| Crystal | Case | Theory | HOMO eigenvalue [eV] | Lowest unoccupied MO energy (orbital may be spatially diffuse) [eV] | Continuum solvation free energy ΔG_solv [kJ/mol] | Electric dipole moment (μ) [D] |
|---|---|---|---|---|---|---|
| [Pd(C5H7O2)(OH)(H2O)](aq) | square planar, singlet, ligand bound by 2 carbonyl O; ligand, in any protonation state: acetylacetonate | ωB97M-V/SMD//B3LYP-D4 with no outer waters | -8.827 | 0.441 | -82.0 | 6.85 |